According to HSE06, Cs3TlO3 (C2/m) has a calculated energy band gap of 3.05 eV.